MnZrSe$_{3}$ (P2$_{1}$/m, no. 11) by r2SCAN+rVV10 shifted to the HSE06 gap -> calculated absorption threshold measured from the band-gap energy 0.10 eV, lowest photon energy with direct absorption coefficient α$_{dir}$ ≥ 10 μm⁻¹ 1.71 eV, α at 589 nm (direct transitions only) 27 per μm, maximum theoretical PV efficiency for a 0.5-micrometer-thick absorber (direct absorption only) 26.2 %